DFT results

Within r2SCAN+rVV10, one He atom in vitreous Si3N4 (at rest in the lowest-energy site of one cell, centered 2.7 Å from the nearest atom of the pristine glass, shortest contact He–N 2.71 Å) (remark: a learned potential made the glass) is found to have a maximum guest harmonic frequency in the frozen-host approximation of 310 1/cm, an ω_harm of the guest (2nd highest mode, fixed host) of 250 1/cm and a guest harm. vib. freq. (3rd highest, glass fixed) of 130 1/cm.
Within LAK on r2SCAN geometries, an O atom (bonded to 4 In; to 3 In without the defect; 2.68 Å from the defect) at interstitial H (charge -1; as a hydroxyl; nearest metals In at 2.4 Å, In at 2.5 Å, In at 2.6 Å, In at 2.8 Å and In at 3.1 Å) in amorphous-phase In2O3 (remark: such values missed their lab check; a learned potential made the glass; the structure isn't a minimum in HSE06; metals trap two of the electrons, and in HSE06 such forms are almost never as stable as charge +1; includes a lasting rearrangement of the glass) is found to have a C_Q(¹⁷O) of 3.21 MHz.
Within HSE06-D3(BJ)//r2SCAN+rVV10, the etch step (*Si)2(*SiF)Si• + HBr(g) → (*Si)2(*SiF)SiBr + H(g) (the dangling bond taking Br from HBr) on Si(100)(2×1)-F, one F atop each dimer atom (cell area 1.18 nm²) (remark: this method missed its lab check on barriers; semilocal DFT tends to lower or remove radicals' barriers) is found to have an activation barrier relative to the adsorbed state of 0.72 eV, an ETS relative to the separated reactants of 0.39 eV, a backward barrier from the adsorbed product state of 0.15 eV and an overall barrier including desorption (largest rise from any state to a later one) of 0.72 eV.
Within RPBE-D3//r2SCAN+rVV10, HfCp(NMe2)3 adsorbed on amorphous HfO2 with 6.7 OH per nm² (coverage 0.84 per nm², reacted: split into HfC9H17N2 (on O) and C2H7N (with H from the surface, unbound), 1 Hf-N bond opened) (remark: not checked against measurements; one small patch, and a learned potential made the glass; other products may be lower) is found to have an adsorption energy with surface reaction, referenced to the gas-phase molecule (exothermic negative) of -1.96 eV.
Within DFT (r2SCAN), SiGe:N (F-43m, N_N = 7.3×10²⁰ cm⁻³, 3.12% of Ge sites) (periodically doped ordered alloy, neutral dopants in the 3m-symmetric configuration, cell held at the pristine r2SCAN size and shape, no spin-orbit interaction) (remark: not checked against measurements; the conduction band edge is ill-defined) is found to have a spin-down (minority) shift on doping of the lowest branch of the split conduction band edge of -0.186 eV, a spectral weight w of the lowest-lying sublevel of the minority-spin conduction-band edge of 38 %, a doping-induced conduction-band-edge shift ΔEc for the second-lowest split component (minority spin) of 0.071 eV, a spectral weight of the second-lowest-energy component of the split conduction band minimum in the minority-spin channel of 23 %, a shift on doping of the third-lowest level into which the conduction band edge splits (minority spin) of 0.189 eV and a spectral weight of the third-lowest level into which the conduction band edge splits (minority spin) of 32 %.
An O atom (neighbours Zn at 1.83 Å (which has 3 O), Zn at 1.94 Å (4 O), In at 2.03 Å (5 O)) in InGaZnO4 (amorphous, low density, 4.75 g/cm³) (pristine, quenched model 2, 1 eV broadening, energies calibrated against the measured ZnO peak) was studied in r2SCAN with half a core hole (remark: not checked against measurements; a learned potential made the glass), where its O K-edge absorption intensity at the top of peak 1 of 2 (as a cross section) equals 0.79 Mb and its absolute height of the 2nd of 2 peaks in the oxygen K-edge absorption spectrum equals 0.96 Mb.
Within PBEsol on HSE06 geometries, interstitial Si in 3C-SiC [F-43m] (3C polytype, charge +1, spin 1/2, about Cs symmetry, nucleus: Si with 4 C at 1.80 to 1.93 Å and 1 Si at 2.32 Å, 2.32 Å from the atom with the most spin) (remark: this charge is never the stable one; the state is in doubt) is found to have an integrated spin magnetization in the atom's Voronoi volume of 0.022 electrons.
Ca on In's site in zinc-blende InAs [F-43m] (charge -1) was studied in DFT (r2SCAN) (remark: the host's gap nearly or wholly closes in this functional), where its on-site IFC of Ca (isotropic) equals 6.5 eV/Å².
Within harmonic transition-state theory on rev-vdW-DF2, decomposition of adsorbed CH3CCH2N(CH3)CH3 to adsorbed N(CH3)2 and adsorbed CH3CCH2 on Ni/Si-terminated NiSi(111) (remark: this method missed its lab check on barriers) is found to have a log10 of the forward rate constant in s⁻¹ at 200 °C of 4.4, a log10 of the forward rate constant in s⁻¹ at 300 °C of 6.2, a log10 of the forward rate constant in s⁻¹ at 400 °C of 7.4 and a base-10 logarithm of the per-site reverse rate constant in s⁻¹ at 300 °C and unit coverages of -5.1.
Within HISS, an O vacancy holding one H in amorphous In-Ga-Zn oxide (In:Ga:Zn = 2:1:2) (19 sampled sites that can trap electrons, Fermi level at the conduction band minimum) (remark: a learned potential made the glass; not checked against measurements) is found to have a fraction of sites where charge state +1 has the lowest formation energy of 100 %.
the reactant complex of the gas-phase protolysis MoO2Cl2 + CH3OH → MoO2(CH3O)Cl + HCl (singlet) was studied in r2SCAN-D4//ωB97X-D3(BJ) (remark: not checked against measurements), where its relative enthalpy at 298 K (vs. separated reactants) equals -44.4 kJ mol⁻¹.
monoclinic (P21/c) ZrO2 (clamped to the polar phase's (011) plane at 0% biaxial strain, in its own lowest orientation) was studied in DFT (r2SCAN) (remark: not checked against measurements), where its shortest lattice parameter of the pseudocubic cell equals 5.127 Å, its intermediate pseudocubic lattice constant equals 5.286 Å and its max(apc, bpc, cpc) equals 5.435 Å.
Within HSE06 on r2SCAN geometries, the 18 Ga atoms in amorphous phase of In-Ga-Zn-O with 1:1:2 cation stoichiometry (pristine structure from quench run 5) (remark: such values missed their lab check; a learned potential made the glass) is found to have an absolute gallium-71 quadrupolar coupling C_Q averaged over all gallium atoms of 14.0 MHz and an average magnitude of C_Q(⁷¹Ga) for the 17 Ga atoms bonded to 4 O of 13.6 MHz.
the surface reaction Ta(CH2)(CH3)_ads → Ta(CH3)_ads + CH2_ads on Al3Ta(110), Al termination was studied in rev-vdW-DF2 (remark: this method puts whole depositions too far uphill), where its ΔE_rxn (species adsorbed separately) equals 0.78 eV.
An isolated 0.74 nm thick (100) slab of RhAl [Pm-3m] (5 atomic planes, both outermost planes Al, [010] transport at 300 K) was studied in DFT (r2SCAN) (remark: not checked against measurements; magnetic here, unlike the bulk, perhaps spuriously; functionals differ widely on its moments), where its ballistic conductance per unit width equals 7.28 G₀/nm, its area-specific ballistic conductance G_bal/A equals 0.758 ×10¹⁵ S/m², its (G_bal/A)/(G_bal/A)_bulk equals 1.62, its fraction of bulk conductivity at the same constant scattering time equals 0.964 and its ballistic conductance fraction max(G↑, G↓)/(G↑ + G↓) equals 50 %.
A pair of substitutional tungsten (replacing copper) and interstitial nitrogen atoms in Cu [Fm-3m] (108-site cell, d_pair = 1.86 Å, 4 host neighbors in common, CN(N–Cu) = 5) was studied in DFT (r2SCAN), where its relaxation volume change ΔV_rel on pairing equals 0.8 Å3, its largest shift in position of any host atom equals 0.18 Å, its W Bader charge equals 0.91 e, its d_min(W-Cu) equals 2.55 Å, its offset Δr(W) from the lattice site equals 0.08 Å and its N Bader charge equals -1.27 e.